DFT results

Formula  Space group  Case  Functional  Remark  Result
gaspéite (NiCO3)  -  substitutional Zn on the Ni site, 1 of 8 replaced  DFT (r2SCAN)  -  net magnetic moment of the simulation cell (spin only) 2 Bohr magnetons; largest on-site spin moment 1.687 Bohr magnetons
SbNiO3  R3, no. 146  substitutional N on the O site (site 2 of 2), 1 of 24 replaced  DFT (PBE)  -  net magnetic moment of the simulation cell (spin only) 1 Bohr magnetons; largest on-site spin moment 1.447 Bohr magnetons
BiSbTe3  -  neutral Te on the Sb site in a sheet, 20-atom supercell  PBE+D3(BJ)  doubtful  net magnetic moment of the simulation cell (spin only) 0.333 Bohr magnetons; largest on-site spin moment 0.117 Bohr magnetons
BaHgO2  R-3m  neutral Hg vacancy, 28-atom cell  RPBE  -  net magnetic moment of the simulation cell (spin only) 2 Bohr magnetons; largest on-site spin moment 0.829 Bohr magnetons
ordered Sc0.5Al0.5N  R-3m, no. 166  neutral Al-site vacancy, 28-atom supercell  DFT (PBEsol)  doubtful  net magnetic moment of the simulation cell (spin only) 0.183 Bohr magnetons; largest on-site spin moment 0.021 Bohr magnetons
ordered MoSe0.25Te1.75  P3m1, no. 156  neutral Mo on the Te site (site 5 of 7), 36-atom supercell  rev-vdW-DF2  doubtful: the moment doesn't fit the electron count, so bands are partly filled on this k-mesh  net magnetic moment of the simulation cell (spin only) 0.620 Bohr magnetons; largest on-site spin moment 0.250 Bohr magnetons
InGaMgO4  R3m, no. 160  neutral Ga-site vacancy, 28-atom supercell  DFT (PBE)  -  net magnetic moment of the simulation cell (spin only) 3.001 Bohr magnetons; largest on-site spin moment 0.547 Bohr magnetons
WO3  P-421m  N substituting for O (next to 1 W), 4.17% N  DFT (PBE)  doubtful: the cell isn't fully relaxed  net magnetic moment of the simulation cell (spin only) 1 Bohr magnetons; largest on-site spin moment 0.457 Bohr magnetons
ordered Ge1.5Si1.5N4  Pm, no. 6  neutral Ge-site vacancy (site 1 of 3), 28-atom supercell  optB88-vdW  -  net magnetic moment of the simulation cell (spin only) 4 Bohr magnetons; largest on-site spin moment 0.587 Bohr magnetons
InAlO3  P63/mmc  neutral Al vacancy, 30-atom cell  PBE+D3(BJ)  -  net magnetic moment of the simulation cell (spin only) 2.999 Bohr magnetons; largest on-site spin moment 0.464 Bohr magnetons
MnHg2S3  I-4m2  Bi substituting for Hg, 1 in 8  AM05  doubtful  net magnetic moment of the simulation cell (spin only) 0.035 Bohr magnetons; largest on-site spin moment 4.137 Bohr magnetons
BaSrCd4P4  C2/m, no. 12  neutral Cd-site vacancy (site 1 of 2), 30-atom supercell  DFT (PBEsol)  doubtful  net magnetic moment of the simulation cell (spin only) 0.108 Bohr magnetons; largest on-site spin moment 0.025 Bohr magnetons
MgAl2O4 spinel  Fd-3m, no. 227  neutral Mg-site vacancy, 28-atom supercell  DFT (LDA)  -  net magnetic moment of the simulation cell (spin only) 2 Bohr magnetons; largest on-site spin moment 0.365 Bohr magnetons
Ruddlesden–Popper Sr3V2O7  -  substitutional N on the O site (site 3 of 3), dopant: N, 14.3%  DFT (LDA)  -  net magnetic moment of the simulation cell (spin only) 0.001 Bohr magnetons; largest on-site spin moment 0.000 Bohr magnetons
Pb2ZnO3  P4mm, no. 99  substitutional Tl on the Pb site (site 1 of 4), dopant: Tl, 12.5%  rev-vdW-DF2  doubtful  net magnetic moment of the simulation cell (spin only) 0.261 Bohr magnetons; largest on-site spin moment 0.021 Bohr magnetons
GeSi5N8  Pm  neutral N vacancy (site 8 of 8), 28-atom cell  DFT (PBEsol)  doubtful  net magnetic moment of the simulation cell (spin only) 0.500 Bohr magnetons; largest on-site spin moment 0.137 Bohr magnetons
Al6PAs5  P3m1, no. 156  substitutional Pb on the Al site (site 5 of 6), 1 of 18 replaced  DFT (PBEsol)  doubtful  net magnetic moment of the simulation cell (spin only) 0.248 Bohr magnetons; largest on-site spin moment 0.030 Bohr magnetons
CdMgZn2S4  P3m1, no. 156  neutral Zn-site vacancy (site 1 of 2), 32-atom supercell  DFT (PBEsol)  doubtful: the moment doesn't fit the electron count, so bands are partly filled on this k-mesh  net magnetic moment of the simulation cell (spin only) 1.559 Bohr magnetons; largest on-site spin moment 0.218 Bohr magnetons
ordered Mg0.75Zn0.25O  Pm-3m, no. 221  neutral Zn-site vacancy, 32-atom supercell  DFT (PBE)  doubtful  net magnetic moment of the simulation cell (spin only) 1.977 Bohr magnetons
BN  P-6m2  C substituting for N (site 1 of 2), 1 in 18  rev-vdW-DF2  doubtful  net magnetic moment of the simulation cell (spin only) 1 Bohr magnetons
GaIn6P7  R3m, no. 160  neutral P-site vacancy (site 2 of 7), 42-atom supercell  r²SCANh  doubtful  net magnetic moment of the simulation cell (spin only) 1 Bohr magnetons
NbS2Cl2  C2/m, no. 12  neutral interstitial Nb, 30-atom supercell  DFT (LDA)  -  net magnetic moment of the simulation cell (spin only) 0.906 Bohr magnetons; largest on-site spin moment 0.506 Bohr magnetons
perovskite KMgF3  Pm-3m  neutral Mg vacancy, 40-atom cell  DFT (PBEsol)  -  net magnetic moment of the simulation cell (spin only) 2 Bohr magnetons; largest on-site spin moment 0.161 Bohr magnetons
Ga2AlAs3  Cm  neutral As vacancy (next to 1 Al and 3 Ga), 30-atom cell  DFT (PBE)  doubtful: the moment doesn't fit the electron count, so bands are partly filled on this k-mesh  net magnetic moment of the simulation cell (spin only) 0.744 Bohr magnetons; largest on-site spin moment 0.089 Bohr magnetons
YInSSe2  -  Ca substituting for Y in a sheet, 25% Ca  DFT (r2SCAN)  doubtful  net magnetic moment of the simulation cell (spin only) 1 Bohr magnetons
ordered Ga0.375Al0.625As  P3m1, no. 156  substitutional Sn on the Ga site (site 2 of 3), 1 of 9 replaced  DFT (PBE)  doubtful  net magnetic moment of the simulation cell (spin only) 0.354 Bohr magnetons; largest on-site spin moment 0.041 Bohr magnetons
tetragonal BaTiO3  P4mm  neutral Ti-on-Ba antisite, 40-atom cell  DFT (PBEsol)  doubtful: the moment doesn't fit the electron count, so bands are partly filled on this k-mesh  net magnetic moment of the simulation cell (spin only) 1.108 Bohr magnetons; largest on-site spin moment 0.761 Bohr magnetons
FeCr2S4  Fd-3m, no. 227  neutral Fe on the Cr site, 28-atom supercell  HSEsol  -  net magnetic moment of the simulation cell (spin only) 8.002 Bohr magnetons; largest on-site spin moment 3.332 Bohr magnetons
2H-SiC  P63mc  Ga substituting for Si, 1 in 18  DFT (r2SCAN)  doubtful  net magnetic moment of the simulation cell (spin only) 0.331 Bohr magnetons; largest on-site spin moment 0.031 Bohr magnetons
ordered W0.5Mo0.5O3  P4/n, no. 85  substitutional N on the O site (next to 1 Mo), dopant: N, 4.17%  DFT (PBE)  -  net magnetic moment of the simulation cell (spin only) 1 Bohr magnetons; largest on-site spin moment 0.322 Bohr magnetons
BSbO4  I-4, no. 82  neutral B-site vacancy, 24-atom supercell  DFT (LDA)  -  net magnetic moment of the simulation cell (spin only) 3 Bohr magnetons; largest on-site spin moment 0.366 Bohr magnetons
Li2CdSiO4  C2/m, no. 12  neutral Li-site vacancy, biaxial ε_∥ = -2.4%, (001) plane in the ordered lattice's basis, cell size 24 atoms  DFT (PBEsol)  doubtful: the moment doesn't fit the electron count, so bands are partly filled on this k-mesh  net magnetic moment of the simulation cell (spin only) 0.899 Bohr magnetons; largest on-site spin moment 0.173 Bohr magnetons